SevenNet-l3i5 (machine-learned potential) run on monoclinic Sc2GaAlN4 in Cm, no. 8 finished: ΔE_f = -1.2 eV atom⁻¹